| compound | symmetry | system | theory | remark | result | experimental value |
|---|---|---|---|---|---|---|
| bcc Fe | Im-3m | (001)-oriented surface, 7.0 Å film | optB88-vdW | - | near-Fermi-level density of states (DOS, window half-width ≈ 0.2 eV) 1.281 states/eV per atom; near-EF spin polarization -23.35 %; maximum local spin moment 2.843 μ_B | - |
| Fe2AlO4 spinel | - | - | DFT-PBEsol | - | magnetization M 1.29 Bohr magnetons per atom | - |
| trigonal Ge1 Si2 Sn1 | P3m1 | (11-20)-oriented surface, 4.1 Å film, hydrogen-capped | MACE-MPA-0 (machine-learned potential) | - | excess energy per unit surface area vs. the bulk and free H2 molecules 0.150 J/m^2 | - |
| monoclinic In1 N3 Sc2 | C2/m | neutral vacant In site, 24-atom cell, from the pure elements | MACE-MPA-0 (machine-learned potential) | - | defect formation energy 2.72 eV | - |
| orthorhombic Au3 K2 | Immm | - | PET-OMAD-S (machine-learned potential) | - | formation enthalpy -0.24 eV per atom | - |
| monoclinic Hf1 O4 Ti1 | P2_1/m | F substitutional on O (site 2 of 4), 12.5% F | DFT-PBEsol | - | lattice parameter a 6.356 Å; unit-cell parameter b 3.894 Å; c lattice constant 8.806 Å; mean dopant–neighbour distance over the 2 closest atoms 2.015 Å; relative change in mean atomic volume -1.365 % | - |
| HfTi2N3 | I4/mmm | (110) surface, 4.3 Å film | WC | - | near-Fermi-level density of states (DOS, window half-width ≈ 0.2 eV) 0.392 states/eV per atom | - |
| columbite TiO2 | - | (001)-oriented surface, 9.8 Å film | DFT (LDA) | doubtful: it includes the strain energy of another functional's geometry | γ_surf 1.41 J/m^2 | TiO2 (rutile, P42/mnm): mean surface energy = 2.2 J/m² (calorimetry) |